Simulation summary

[r2SCAN] V2N (space group P-31m), Al-on-N substitution, energetically preferred site among the inequivalent ones (remark: not checked against measurements): solution energy (against bulk Al and N2) = 7.23 eV
[r2SCAN] an extra Au atom in amorphous Zr61Ni39, relaxed from the largest voids, mean over sites (remark: not checked against measurements; a learned potential made the glass): solution energy (against bulk Au) = -0.80 eV, solution energy at the easiest hop's saddle (against bulk Au) = 0.09 eV
[PBEsol on rescaled r2SCAN geometries] CuAl2 (space group I4/mcm), Br trapped at a vacancy of Cu, Br next to 6 Al and 2 Cu, one Al atom moved from its own site to a site of Cu, including the vacancy's formation, Br taken from Br2 gas, removed Cu referred to the pure element (remark: not checked against measurements): solution energy (without zero-point energy) = 2.34 eV, solution energy (with zero-point energy from r2SCAN) = 2.36 eV
[r2SCAN] Ta2N (space group P-31m), Au-on-Ta substitution (remark: not checked against measurements): solution energy (against bulk Au and bulk Ta) = 3.44 eV
[PBEsol on r2SCAN geometries] an extra Ga atom in amorphous SiBCN with 8% H, charge +1, Fermi level at mid-gap, mean over cells' lowest sites (remark: not checked against measurements; the glass is a bond-switching model; the guest binds to a flaw of the glass in some cells; the glass settled further in some cells): solution energy (against bulk Ga) = 0.16 eV, solution energy (against a free Ga atom) = -2.90 eV
[DD-PBE0 on r2SCAN geometries] Cu_i in a-SiCN:H ([H] = 39 at.%), total charge +1, EF halfway between the band edges, sample mean over cells with the metal at each cell's lowest-energy site (remark: not checked against measurements; the glass is a bond-switching model; the glass settled further in some cells): solution energy (against a free Cu atom) = -1.44 eV
[PBE0-D3(BJ) on r2SCAN+rVV10 geometries] densified SiO2 glass, one H2O molecule, lowest-energy interstitial site of one cell, centre 2.65 Å from the nearest pristine host atom, shortest contact with the host H···O 1.98 Å (remark: not checked against measurements; the glass is a bond-switching model): solution energy (from the free gas, negative if bound) = -0.23 eV
[RPBE on rescaled r2SCAN geometries] OsAl (space group Pm-3m), fluorine trapped by the osmium vacancy, F coordinated by 2 Al, vacancy formation energy included, F referenced to F2 gas and removed Os to elemental Os (remark: not checked against measurements): solution energy (without zero-point energy) = -0.27 eV, solution energy (with zero-point energy from r2SCAN) = -0.26 eV
[RPBE on r2SCAN geometries] TiSi2 (space group Fddd), Zn-on-Ti substitution (remark: not checked against measurements): solution energy (against bulk Zn and bulk Ti) = 3.43 eV
[PBEsol on r2SCAN geometries] an extra Tl atom in hydrogenated amorphous silicon nitride (SiN:H) with 20% H, charge +2, Fermi level at mid-gap, mean over cells' lowest sites (remark: not checked against measurements; the glass is a bond-switching model; charge or spin leaves the guest in some cells; the guest binds to a flaw of the glass in some cells): solution energy (against bulk Tl) = 3.09 eV, solution energy (against a free Tl atom) = 0.70 eV
[RPBE on rescaled r2SCAN geometries] TaC (space group Fm-3m), oxygen trapped by the carbon vacancy, O coordination: 6 Ta, incl. E_f(V_C) vs. elemental C, O source: H2O, H2 released (remark: not checked against measurements): solution energy (without zero-point energy) = 0.55 eV, solution energy (with zero-point energy from r2SCAN) = 0.31 eV
[r2SCAN] La atom inserted into amorphous Al2SiO5, total charge +3, EF halfway between the band edges, sample mean over cells with the metal at each cell's lowest-energy site (remark: not checked against measurements; a learned potential made the glass): solution energy (against bulk La) = -3.85 eV, solution energy (against a free La atom) = -7.78 eV
[PBEsol on r2SCAN geometries] TiAlN2 (space group I41/amd), Au-on-Al substitution, alloy with an ordered atomic arrangement (remark: not checked against measurements): solution energy (against bulk Au and bulk Al) = 7.00 eV
[PBEsol on r2SCAN geometries] WN (space group Pm-3m), Ag-on-N substitution, Δμi ≤ 0 and vacancy E_f ≥ 0 as the only bounds on the rich limits, no limits from other compounds (remark: not checked against measurements): solution energy (W-rich, Ag from bulk Ag) = 4.23 eV, solution energy (N-rich, Ag from bulk Ag) = 5.32 eV
[r2SCAN+rVV10 on rescaled r2SCAN geometries] NiAl (space group Pm-3m), Br interstitial, most stable position, Br coordination: 4 Ni + 4 Al, Br precursor: HBr, by-product: H2 (remark: not checked against measurements; the small cell strains the interstitial, raising its energy): solution energy (without zero-point energy) = 8.23 eV, solution energy (with zero-point energy from r2SCAN) = 8.25 eV
[PBEsol on rescaled r2SCAN geometries] Ni3Si (space group Pm-3m), fluorine trapped by the silicon vacancy, F coordination: 12 Ni, incl. E_f(V_Si) vs. elemental Si, F source: HF, H2 released (remark: not checked against measurements; it has a very soft mode at the vacancy, so its vibrations are rough): solution energy (with zero-point energy from r2SCAN) = 5.81 eV
[r2SCAN] Ti2CN (space group I41/amd), Co-on-N substitution, alloy with an ordered atomic arrangement (remark: not checked against measurements): solution energy (against bulk Co and N2) = 6.61 eV
[PBE0-D3(BJ) on r2SCAN+rVV10 geometries] amorphous phase of TiO2, one Ne atom, lowest-energy interstitial site of one cell, centre 2.33 Å from the nearest pristine host atom, shortest contact with the host Ne···O 2.44 Å (remark: not checked against measurements; a learned potential made the glass): solution energy (from the free gas, negative if bound) = 0.35 eV
[DD-PBE0 on r2SCAN geometries] extra Ga atom in fluorosilicate glass (SiOF) with 7% F, total charge +1, EF halfway between the band edges, sample mean over cells with the metal at each cell's lowest-energy site (remark: not checked against measurements; the glass is a bond-switching model): solution energy (against a free Ga atom) = -2.36 eV
[PBEsol on r2SCAN geometries] an extra Ge atom in amorphous Al2O3, charge +1, Fermi level at mid-gap, mean over cells' lowest sites (remark: not checked against measurements; a learned potential made the glass): solution energy (against bulk Ge) = 2.14 eV, solution energy (against a free Ge atom) = -2.01 eV
[DD-PBE0 on r2SCAN geometries] Mg atom inserted into amorphous GeO2, charge state 0, ground-state site in each structural model, averaged over models (remark: not checked against measurements; a learned potential made the glass): solution energy (against a free Mg atom) = -4.40 eV
[r2SCAN+rVV10] borophosphosilicate glass with three B and two P to 14 Si (modelled as Si28B6P4O75), one CH4 molecule, at one cell's lowest site, centred 2.88 Å from the nearest atom of the undisturbed glass, closest contact H to O 2.61 Å (remark: not checked against measurements; the glass is a bond-switching model): solution energy (from the free gas, negative if bound) = -0.23 eV, zero-point correction to the solution energy = 0.06 eV
[r2SCAN+rVV10 on r2SCAN geometries] an extra Rh atom in hydrogenated amorphous silicon carbide (SiC:H) with 42% H, charge +3, Fermi level at mid-gap, mean over cells' lowest sites (remark: not checked against measurements; the glass is a bond-switching model; charge or spin leaves the guest in some cells): solution energy (against bulk Rh) = 5.52 eV, solution energy (against a free Rh atom) = -0.26 eV
[r2SCAN+rVV10] amorphous organosilicate dielectric (SiCOH) with a CH2 bridge fraction of 0.25 (model composition Si32C16O48H32), one CO2 molecule, lowest-energy interstitial site of one cell, centre 2.7 Å from the nearest pristine host atom, shortest contact with the host O···H 2.53 Å (remark: not checked against measurements; the glass is a bond-switching model): solution energy (from the free gas, negative if bound) = -0.44 eV, zero-point correction to the solution energy = 0.02 eV